First-principles data

When IrLi3O4 (C2/m) is calculated with r2SCAN shifted to the HSE06 gap, the refractive index at long wavelengths is 2.35, the electronic permittivity is 5.51, the refractive index at 589 nm is 2.68, the birefringence at long wavelengths is 0.562, the birefringence at 589 nm is 0.857 and the onset of direct absorption at 1 per μm is 2.28 eV.
We ran r2SCAN on AlCa2Ir2Zn3 (Cm) and found that its unscreened plasma energy of free electrons is 3.77 eV, its least unscreened plasma energy over polarisations is 2.52 eV, its lowest plasmon is 13.46 eV, its plasmonic quality −ε1/ε2 at 633 nm is 0.26, its sunlight absorbed by an opaque piece is 39 % and its daylight through a 10 nm film is 23 %.
When Cr2InSe6Tl3 (C2/m) is calculated with r2SCAN+rVV10, the net moment is 0.50 μB per atom.
When C12H17KO (P21) is calculated with r2SCAN+rVV10, the volume is 9.3 Å³ per atom.
When NiPd2Bi4 (C2/m) is calculated with r2SCAN, the reflectance (450 nm) is 64 %, the reflectance (550 nm) is 69 %, the reflectance (633 nm) is 70 % and the reflectance (650 nm) is 70 %.
When AgPt2W (P4/mmm) is calculated with r2SCAN, the permittivity at 633 nm (ε1) is -7.6 and the permittivity at 633 nm (ε2) is 25.
We ran r2SCAN+rVV10 on V2CTe2 (R-3m) and found that its field gradient Vzz (Te) is -26.0 ×10²¹ V/m² and its field gradient's asymmetry (Te) is 0.00.
We ran r2SCAN on CsK4ReO6 (C2/m) and found that its energy above hull is 15 meV/atom, its cohesive energy is 4.20 eV/atom, its density is 4.46 g/cm³ and its formation energy with spin-orbit coupling is -1.808 eV/atom.